Calculated properties

[r²SCAN+U] monoclinic manganese iron oxide MnFeO3 (Cc): energy above competing phases = 30 meV/atom
[r2SCAN] tetragonal potassium iron phosphide KFeP (P4/nmm): energy above competing phases = -34 meV/atom, states at Fermi level = 0.54 per eV per atom
[r2SCAN] Li4Ge7O16 (R-3m): energy above competing phases = 36 meV/atom
[r²SCAN+U] orthorhombic cesium cobalt oxide Cs2Co2O5 (Cmc2_1): energy above competing phases = 76 meV/atom